Simulation summary

Formula & System & Method & Calculated electronic band gap [eV] \\
\hline
Ni$_3$Bi$_2$Te$_2$ & (001) surface slab, about 12 Å thick (on the ordered crystal's own axes), with As for the outermost Bi & HSE & 0.00 \\